DFT results

| crystal | space group | functional | DOS near E$_F$ (about ±0.4 eV) [states/eV per atom] |
|---|---|---|---|
| Cu$_2$La$_4$O | I4/mmm, No. 139 | r2SCAN+D4 | 0.774 |
| AlGaTi | I4$_1$/amd, No. 141 | DFT (LDA) | 0.449 |